DFT results

* orthorhombic Pb2SbTaO6 in Amm2: PBEsol D_calc 8.779 g/cm3, average nearest-neighbour interatomic distance 2.064 Å, unit-cell parameter a 8.132 Å, b-axis length 6.182 Å, unit cell dimension c 6.118 Å, average distance from the Ta site to its 4 nearest neighbors 1.901 Å
* trigonal Ga5BAs6 in P3m1: r²SCAN D_calc 5.260 g/cm3, average nearest-neighbour interatomic distance 2.354 Å, unit-cell parameter a 3.917 Å, unit cell dimension c 19.22 Å, average distance from the B site to its 4 nearest neighbors 2.279 Å
* trigonal bismuth(III) bromide in P-31m: PBE+D3(BJ) D_calc 5.269 g/cm3, average nearest-neighbour interatomic distance 2.889 Å, unit-cell parameter a 7.135 Å, unit cell dimension c 6.415 Å, average distance from the Br site to its 2 nearest neighbors 2.889 Å [measured: BiBr3 (P21/c): density = 5720 kg/m³ (298 K)]
* rhombohedral Ni2AsI in R3m: PBEsol D_calc 6.524 g/cm3, average nearest-neighbour interatomic distance 2.298 Å, unit-cell parameter a 3.855 Å, unit cell dimension c 18.94 Å, average distance from the Ni site to the atoms in its nearest-neighbour shell 2.282 Å